Formula  System  Functional  Remark  Result
hydroxylated monoclinic ZrO2(-111), with 4.5 bridging OH per nm²  Cl atom (bonded to Si) of intact adsorbed SiCl4, coverage 0.75 per nm²  r²SCAN ΔSCF on r²SCAN+rVV10 geometries  not checked against measurements; partly dissociated, with a bond stretched by over 18%; a bond of the surface opens  Cl 2p3/2 BE shift (reference: Cl attached to Si in SiCl<sub>4</sub> vapor) -3.48 eV; initial-state term of ΔE<sub>B</sub>(Cl 2p3/2) relative to Cl attached to Si in SiCl<sub>4</sub> gas -2.20 eV; final-state effect on the Cl 2p3/2 core-electron binding energy shift from Cl bonded to Si in gaseous SiCl<sub>4</sub> -1.28 eV
hydroxyl-covered monoclinic HfO<sub>2</sub>(-111) with OH densities of 2.3 nm⁻² (terminal) and 2.3 nm⁻² (bridging)  Cl atom (bonded to Si) of intact adsorbed SiCl2, θ = 0.76 nm⁻²  PBEsol ΔSCF on r²SCAN+rVV10 geometries  not checked against measurements; at best metastable, as a reacted form is lower  Cl 2p3/2 BE shift (reference: Cl attached to Si in SiCl<sub>2</sub> vapor) -2.39 eV